Computed values

one Zr atom on free-standing monolayer 1H-MoTe2 with one Te vacancy in the upper face was studied in HSE06+rVV10 on r2SCAN+rVV10 geometries (remark: not checked against measurements; from below, a trap on the path costs more to leave; leaving the opening costs more), where its energy barrier for penetration through the sheet from above, measured from the landing site equals 4.13 eV and its out-of-plane diffusion barrier across the sheet from the bottom side, from the landing site equals 0.12 eV.

The band of the antisymmetric deformation of CH3 bonded to Al (2 modes per cell) at the reacting site after the step AlMe2(OiPr) → AlMe(OiPr)* + Me* on adsorbate-free Mo(110) (1.1 nm² per periodic cell) was studied in r2SCAN+rVV10 (remark: such values missed their lab check in r2SCAN+rVV10; the product may have lower forms), where its harmonic band position averaged over modes with intensities as weights equals 1430 cm⁻¹ and its harmonic wavenumber after deuteration (H → D) equals 1031 cm⁻¹.

An O atom (bonded to 3 In and 1 Ga; 3.89 Å from the defect) at interstitial H (charge -1; as a hydroxyl; nearest metals Zn at 2.6 Å, In at 2.6 Å, In at 2.9 Å, In at 2.9 Å and In at 3.0 Å) in non-crystalline In–Ga–Zn oxide with [In]:[Ga]:[Zn] = 2:1:2 was studied in r2SCAN (remark: such values missed their lab check; a learned potential made the glass; it may ionize in a larger cell; metals trap two of the electrons, and in HSE06 such forms are almost never as stable as charge +1), where its C_Q (e²qQ/h) of ¹⁷O equals -3.21 MHz and its η (EFG) equals 0.30.

an Li atom inserted into amorphous Ta4N (optimized from starting points in the largest free-volume pockets, avg. over sites) was studied in r2SCAN (remark: a learned potential made the glass), where its Bader charge of Li at its equilibrium site equals 0.80 e, its QTAIM atomic volume of Li at the equilibrium position equals 2.7 Å^3, its Li magnetic moment at the energy minimum equals 0 μB and its minimum interatomic distance to Li at its resting site equals 2.18 angstrom.

An O atom (bonded to 3 In and 1 Ga; 3.61 Å from the defect) at an O vacancy with one H 2.5 Å away (charge -1; as H on metal; the missing O was bonded to 4 In; the metals nearest to the vacant site are In at 1.9 Å, In at 2.0 Å, In at 2.5 Å, In at 2.7 Å and Ga at 3.6 Å) in reduced-density amorphous InGaZnO4 (ρ = 5.53 g cm⁻³) was studied in HSE06 on r2SCAN geometries (remark: such values missed their lab check; a learned potential made the glass; metals trap two of the electrons, and in HSE06 such forms are almost never as stable as charge +1; includes a lasting rearrangement of the glass), where its C_Q (e²qQ/h) of ¹⁷O equals 3.06 MHz.

Within r2SCAN+rVV10, a single Mg adatom on Si(111), with one F on each top Si atom (remark: this method missed its lab check on barriers; an idealized termination) is found to have an adatom migration barrier for hopping in the most favourable direction of 0.226 eV.

The reaction H(surface) + HI(g) → I(surface) + H2(g) on 4H-SiC(0001), with one H on each top Si atom, after replacing 12.2 H per nm² by I (0.98 nm² cell) was studied in HSE06//r2SCAN+rVV10 (remark: r2SCAN+rVV10 missed its lab check on metals; a rebuilt layer, which a real surface needn't reach; on the hexagonally stacked one of this polytype's two terraces), where its mean ΔE_rxn from zero up to this coverage equals 1.05 eV and its mean differential reaction energy over the coverage step from 9.2 per nm² to this coverage equals 2.67 eV.

Within LAK on r2SCAN geometries, a Zn atom (neighbours O at 1.90, 1.95 and 1.96 Å; H at 1.71 Å; nearest metal Ga at 2.85 Å; 1.71 Å from the defect) at interstitial H (charge -1; as H on metal; nearest metals Zn at 1.7 Å, Ga at 1.7 Å, Zn at 2.6 Å, Ga at 3.2 Å and In at 3.3 Å) in non-crystalline In–Ga–Zn oxide with [In]:[Ga]:[Zn] = 1:1:2 (remark: such values missed their lab check; a learned potential made the glass; usually not the lowest form at this charge; includes a lasting rearrangement of the glass) is found to have a ⁶⁷Zn quadrupole coupling C_Q (eQV_zz/h) of -12.9 MHz and a η (EFG) of 0.28.

Within r2SCAN ΔSCF on r2SCAN+rVV10 geometries, a surface O atom (bonded to H and Zn, and to In of the adsorbate; donating an H bond to O; 0.6 Å above the adsorbate-free surface's top heavy atom) beside the adsorbed product of the step O-InEt2* + H2O → O-InEt(OH)* + C2H6 (earlier: InEt3 binds at O-H and loses Et as C2H6) on hydroxyl-covered wurtzite-type ZnO(0001) bearing 5.6 bridge-bonded OH groups per square nanometer (coverage = 0.92/nm2) (remark: its lab check passed, but had no case like this; the slab has an unscreened polarization field; the slab's own field lowers the top's lines by roughly 0.2 eV against the substrate's; the product may have lower forms) is found to have an O 1s BE (vs. E_vac of the adsorbate-free surface, one-point calibration to experiment) of 534.50 eV, a ΔE_B(O 1s) relative to the substrate line of 1.23 eV and a ΔBE_initial(O 1s) vs. substrate peak of 0.23 eV.

Within HSE06, Ca on Si's site in Si2CN4 (space group Aea2) is found to have a minimum stable charge state of -2 e.

Within LAK on r2SCAN geometries, an O atom (bonded to 2 Ga and 1 Zn; 2.67 Å from the defect) at interstitial H (charge -1; as H on metal; nearest metals Zn at 1.7 Å, Ga at 1.7 Å, Zn at 2.8 Å, Ga at 3.1 Å and Ga at 3.1 Å) in amorphous gallium-zinc oxide (5:1 Ga:Zn) (remark: such values missed their lab check; a learned potential made the glass; usually not the lowest form at this charge) is found to have a C_Q (e²qQ/h) of ¹⁷O of 4.35 MHz.

Within RPBE//rev-vdW-DF2, SiH2I2* dissociation into SiHI2* and H* on Si-terminated C54 TiSi2(111) with 8.8 Si adatoms per nm² (slab cell with a surface area of 1.36 nm²) (remark: not checked against measurements) is found to have a reaction energy E_rxn, non-interacting separate adsorbates of -0.58 eV.

A neutral Pb atom on Ge's site in clean Ge(111)-(2×2) adatom reconstruction (in-plane supercell area 1.66 nm²) was studied in HSE06-D3(BJ)//r2SCAN+rVV10 (remark: r2SCAN+rVV10 missed its lab check), where its ΔE_seg(6→adatom), negative = favourable equals -1.25 eV, its E_seg (layer 6 → layer 1, site beneath an adatom), negative if favorable equals -0.58 eV, its layer-6-to-top-layer threefold-site segregation energy, negative if favourable equals -0.82 eV, its ΔE_seg(L6→L2), negative for favourable segregation equals -0.41 eV and its ΔE_seg from layer 6 to layer 3, negative when the atom prefers layer 3 equals -0.21 eV.

Within harmonic transition-state theory on rev-vdW-DF2, the reaction AlH3(N(CH3)3)* → AlH2(N(CH3)3)* + H* on Al/Sc-terminated Al3Sc(111) precovered with 5.2 I per nm² (slab cell with a surface area of 1.16 nm²) (remark: this method missed its lab check on clean surfaces' barriers; the layer rearranges into a higher form than its reference, and a lower one may exist; may be too fast, as any rise to the separated fragments isn't counted) is found to have a decadic logarithm of the forward rate coefficient in s⁻¹ at 200 °C of 10.2, a decadic logarithm of the forward rate coefficient in s⁻¹ at 300 °C of 10.6 and a decadic logarithm of the forward rate coefficient in s⁻¹ at 400 °C of 10.8.

the reaction Ni(EtCp)* → Ni(cyclo[C(CHCH3)CHCHCHCH])* + H* on Al-terminated NiAl(100) was studied in harmonic transition-state theory on optB88-vdW//rev-vdW-DF2 (remark: the same calculation in rev-vdW-DF2 missed its lab check on barriers), where its decadic logarithm of the forward rate coefficient in s⁻¹ at 200 °C equals 7.0, its decadic logarithm of the forward rate coefficient in s⁻¹ at 300 °C equals 7.9, its decadic logarithm of the forward rate coefficient in s⁻¹ at 400 °C equals 8.5 and its log10 of the reverse reaction rate per site in s⁻¹ at unit coverages and 300 °C equals 4.0.

Within LAK on r2SCAN geometries, an In atom (bonded to 5 O at 2.01 to 2.19 Å) in non-crystalline In–Ga–Zn oxide with [In]:[Ga]:[Zn] = 1:4:1 (defect-free, melt-quenched sample 3) (remark: such values missed their lab check, which had only other elements; a learned potential made the glass) is found to have a nuclear quadrupole interaction constant C_Q(¹¹⁵In) of 280 MHz.

Within r2SCAN on HSE06 geometries, the complex formed by H in an interstitial position and N incorporated on the O sublattice in θ-Al2O3 (charge +1, spin 1/2, on the O site with 3 Al at a mean 1.79 Å, about C1 symmetry, nucleus: Al with 5 O at 1.87 to 2.03 Å and 1 N at 1.91 Å, 1.91 Å from the atom with the most spin) (remark: this charge is never the stable one; the isotropic part lacks core polarization) is found to have an isotropic component of the aluminum-27 hyperfine interaction of -30.0 MHz and a ²⁷Al dipolar hyperfine coupling b (A_∥ = a_iso + 2b) of 0.64 MHz.

Vanadium incorporated on the In sublattice in cubic In2O3 (charge +1, spin 1/2, on the In site with 6 O at a mean 2.19 Å, about C2 symmetry, nucleus: In with 6 O at 2.13 to 2.26 Å, 3.35 Å from the atom with the most spin, mean of 2 alike) was studied in DD-PBE0 on HSE06 geometries (remark: the sign means little, as η is near 1), where its C_Q(¹¹⁵In) equals 94.7 MHz.

Within HSE06, an O vacancy near the interface of HfO2/SiO2 on Si0.75Ge0.25(001) strained to Si (1.2 Å into the amorphous SiO2 from interface 1, the upper (001) face of Si0.75Ge0.25 against SiO2, total charge 0, reaction: Si-Si + H2O → Si-OH + H-Si) (remark: one path at one site in one model; may include a change elsewhere in the stack; not checked against measurements) is found to have an E_TS − E_IS of 0.57 eV, a reverse barrier of 2.63 eV and an energy change of the reaction (products minus reactants) of -2.06 eV.

gaseous Zr(OMe)4(NCMe) (name: (acetonitrile)tetramethoxozirconium) was studied in ωB97X-D3(BJ), where its Hirshfeld partial charge on zirconium equals 0.79 e, its minimum Hirshfeld charge of any OMe ligand equals -0.26 e, its highest net Hirshfeld charge of any OCH3 ligand equals -0.23 e and its Hirshfeld charge on the acetonitrile ligand equals 0.22 e.

A freestanding 3.04 nm thick membrane with (111) surface orientation, made of ZrN (space group No. 225) (23-atomic-layer slab, Zr termination on both surfaces, 300 K, current ∥ [1-21]) was studied in PBEsol on rescaled r2SCAN geometries (remark: not checked against measurements; functionals differ widely on its moments; another spin state competes), where its ballistic Landauer conductance per unit width at μ − E_F = -0.2 eV equals 25.5 G₀/nm, its ballistic Landauer conductance per unit width at μ − E_F = -0.1 eV equals 26.2 G₀/nm, its ballistic Landauer conductance per unit width at μ − E_F = +0.1 eV equals 26.8 G₀/nm and its ballistic Landauer conductance per unit width at μ − E_F = +0.2 eV equals 29.1 G₀/nm.

Within ωB97X-D3(BJ), gaseous La(NH2)(NEtMe)2⁺ (doublet, cation of: amidobis(ethylmethylamido)lanthanum) is found to have a shortest distance from the central lanthanum atom to a ligand nitrogen atom of 2.224 angstrom, a longest center-to-ligand La–N distance of 2.589 angstrom, a smallest ∠(N–La–N) of 95 degrees and a widest N–La–N angle of 110 degrees.

a free-standing (101) film of 6 cation layers cut from polar orthorhombic (Pca21) HfO2 (polar axis c, with 3 H2O taken up on each face and 1 × (H⁺ taken off on the positive face and H⁺ added on the negative face) per 36 Å² cell) was studied in PBEsol on r2SCAN+rVV10 geometries (remark: not checked against measurements; the bare film is only metastable), where its ΔE per cell for H2O uptake by the bare film (ΔE < 0 is favorable) equals -9.757 eV.

Within r2SCAN on r2SCAN+rVV10 geometries, a Ti atom (bonded to 4 Br, and to O of the surface) of intact adsorbed TiBr4 on (101) surface of α-cristobalite SiO2 bearing 2.4 trimethylsiloxy and 2.4 OH groups per square nanometer (coverage = 0.61/nm2) (remark: one of several forms of this termination; less sure, as electrons probably drifted into a level that the hole pulls down) is found to have a QTAIM charge of Ti in the presence of the core hole, including the hole's charge of 1.59 e and a ΔN_Bader of the adsorbate (core-hole state minus ground state, overestimates charge transfer) of 0.26.

A Cl atom (bonded to Mo, and to Pt of the surface; Cl-Mo 2.73 Å, Cl-surface Pt 2.34 Å) of intact adsorbed MoO2Cl2 on bare Pt(111) (coverage 0.94 per nm²) was studied in RPBE ΔSCF on r2SCAN+rVV10 geometries (remark: its lab check passed, but had no case like this; partly dissociated, with a bond stretched by over 18%), where its Cl 2p3/2 core-level binding energy (CLBE, Fermi-level reference, aligned to one measured peak) equals 197.52 eV.

Within r2SCAN, interstitial F at the coincidence interface of Al3Sc(111) with Si-terminated 3C-SiC(111) (one impurity atom per 1.16 nm², near-coincidence match of 4:13 surface cells, in-plane rotation 13.9°, misfit accommodated by straining SiC 4.1% and 4.1%) (remark: not checked against measurements; an idealized interface, with no sites tried inside the SiC; the conductor would break within itself first) is found to have a bulk-to-free-surface segregation energy of an interstitial solute, bulk Al3Sc to Al3Sc fracture surface (negative ⇒ segregation favoured) of -2.57 eV.

Within r2SCAN+rVV10, layered hexagonal (held flat) AlN with Mg on 25% of the cation sites and Zr on 25% of the cation sites, with the dopants confined to every second basal plane (Al24Mg12Zr12N48 supercell, zero stress) (remark: not checked against measurements) is found to have an energy referenced to the wurtzite polymorph of 68.0 meV per formula unit.

A Zn atom (bonded to 4 O; 3.05 Å from the defect) at an O vacancy (charge +2; the missing O was bonded to 1 Ga and 2 Zn; nearest metals Zn at 2.1 Å, Zn at 2.3 Å, Ga at 2.9 Å, Zn at 3.1 Å and Zn at 3.2 Å) in amorphous In-Ga-Zn oxide (In:Ga:Zn = 1:1:4) was studied in r2SCAN (remark: such values missed their lab check; a learned potential made the glass), where its ⁶⁷Zn quadrupole coupling C_Q (eQV_zz/h) equals 32.4 MHz and its η (EFG) equals 0.07.

Within r2SCAN+rVV10//rev-vdW-DF2, the reaction Ni(tmeda)Cl2(g) + 1/3 (CH3)2NNH2(g) → Ni(s) + tmeda(g) + 2/3 HCN(g) + 2 HCl(g) (tmeda: tetramethylethylenediamine) (remark: this method missed its lab check, putting depositions too far uphill) is found to have a reaction energy (electronic) of 2.55 eV, a reaction free energy ΔG(T = 200 °C, p_i = 1 bar for each gas) of 0.43 eV, a reaction free energy ΔG(T = 300 °C, p_i = 1 bar for each gas) of 0.06 eV and a reaction free energy ΔG(T = 400 °C, p_i = 1 bar for each gas) of -0.31 eV.

Within LAK on r2SCAN geometries, a Ga atom (bonded to 6 O at 1.90 to 2.26 Å) in a-Ga2O3 (defect-free, melt-quenched sample 6) (remark: such values missed their lab check; a learned potential made the glass) is found to have a ⁷¹Ga quadrupolar coupling constant C_Q of -16.3 MHz.

wz-GaN:Ca,Zr with 16.7% Ca and 16.7% Zr as percentages of all cation sites ((0001) film, -2% epitaxial strain, one Ga32Ca8Zr8N48 SQS supercell, single-domain state) was studied in r2SCAN (remark: not checked against measurements), where its e33 equals 0.83 C/m², its e31 equals -0.71 C/m², its e15 equals -0.44 C/m² and its effective e31 of a clamped film equals -1.08 C/m².

Within spin-polarized r2SCAN+rVV10 on geometries relaxed without spin, a shorted metal-ferroelectric-metal structure of Pca2_1 Hf0.5Zr0.5O2(001) with W(110) as top and bottom electrodes (8 cation monolayers, ordered alloy, bcc W adapted to the film's in-plane lattice, sharp single-domain model, polarization taken relative to cubic fluorite, top interface with all outermost cations substituted by V and 1/2 additional O per outermost cation, polarization pointing from the top interface toward the bottom) (remark: the same calculation in HSE06 missed its lab check; sensitive to spin) is found to have an n-type Schottky barrier with polarisation pointing away from the interface of 2.49 eV, a Φ_n (P pointing toward the interface) of 2.03 eV, a Φ_p (P pointing away from the interface) of 2.15 eV and a p-type Schottky barrier with polarisation pointing towards the interface of 2.62 eV.